Simulation summary

1. orthorhombic strontium metaniobate (space group Pbam): PBEsol formation energy per atom -2.94 eV atom⁻¹